DFT results

crystal & space group & case & theory & remark & ¹⁷O quadrupolar coupling constant C$_{Q}$ [MHz] & Voronoi spin population of the atom [electrons] \\
\hline
HfO$_{2}$ & Pca2$_{1}$, #29 & tantalum–hydrogen complex (Ta$_{Hf}$–H$_{i}$), charge -1, spin 1/2, about C1 symmetry, nucleus: O with 1 Ta at 2.13 Å and 3 Hf at 2.19 to 2.25 Å, 2.13 Å from the atom with the most spin & r2SCAN on HSE06 geometries & the electron may be partly the host's own & 1.73 & 0.036 \\